We ran r2SCAN+U on monoclinic Ba2MnAs2O8 (P21/c) and found that its shortest As–O bond length is 1.67 angstrom, its shortest Mn–O bond length is 2.12 angstrom and its shortest Ba–O bond length is 2.66 angstrom.
We ran r²SCAN on Ag2In8Ga (C2/m) and found that its shortest In–Ga bond length is 2.80 angstrom, its first-neighbor distance r(Ag–Ag) is 2.87 angstrom and its shortest Ag–In bond length is 2.89 angstrom.
When Ni2VSe4 (P-42m) is calculated with r2SCAN+rVV10, the shortest V–Se bond length is 2.31 angstrom and the shortest Ni–Se bond length is 2.33 angstrom.
When cubic SnMn3 (Pm-3n) is calculated with r²SCAN, the first-neighbor distance r(Mn–Mn) is 2.56 angstrom and the shortest Mn–Sn bond length is 2.86 angstrom.
When Zr2FePdCu2In2 (P-4m2) is calculated with r²SCAN, the shortest Cu–In bond length is 2.76 angstrom, the shortest Fe–In bond length is 2.76 angstrom, the shortest Zr–Cu bond length is 2.78 angstrom, the shortest Zr–Fe bond length is 2.78 angstrom and the shortest Zr–Pd bond length is 2.80 angstrom.
We ran r²SCAN on cubic Zn11Ir2 (I-43m) and found that its shortest Ir–Zn bond length is 2.58 angstrom and its first-neighbor distance r(Zn–Zn) is 2.58 angstrom.
We ran r²SCAN on orthorhombic Al2GaPd2Ba (Cmcm) and found that its shortest Pd–Al bond length is 2.53 angstrom, its shortest Pd–Ga bond length is 2.66 angstrom and its shortest Ba–Al bond length is 3.41 angstrom.
We ran r²SCAN on La3Ni4As4 (Immm) and found that its shortest Ni–As bond length is 2.30 angstrom and its shortest La–Ni bond length is 3.10 angstrom.